r2SCAN meta-GGA predicts that Al1 Ga1 N2 (No. 160) has a wavenumber of the lowest-lying optical phonon at the Brillouin zone centre (negative if imaginary) of 186.1 cm-1.